First-principles data

crystal; space group; case; theory; remark; midgap formation energy [eV]; ground-state defect charge for E_F − E_V = E_g/2 [e]
MgZnO2; Pmc21; Be on Zn's site, an ordered alloy, with the pure elements as reservoirs; r2SCAN with HSE06 band edges; not checked against measurements; -1.97; 0.00